DFT results

| crystal | symmetry | system | functional | frequency below which heat is carried in 100 nm grains (50%) [cm-1] | frequency below which heat is carried in 100 nm grains (90%) [cm-1] |
|---|---|---|---|---|---|
| pseudolyonsite (V2Cu3O8) | - | at 600 K | r²SCAN | 66 | 250 |
| BaV2SiO8 | P-3 | at 600 K | r²SCAN | 155 | 491 |
| Th2N2Te | #139 | at 300 K | r²SCAN | 88 | 421 |
| Y2NiRhO6 | P21/c | at 600 K | r2SCAN+U | 77 | 252 |
| barium zinc iridium oxide Ba3ZnIrO6 | #15 | at 300 K | r²SCAN | 50 | 141 |
| Ce2N2Se | #164 | at 300 K | r²SCAN | 91 | 143 |
| LiNbO3-type SnMgO3 | - | at 300 K | r²SCAN | 108 | 214 |
| FeSi4P4 | #1 | at 300 K | r²SCAN | 145 | 243 |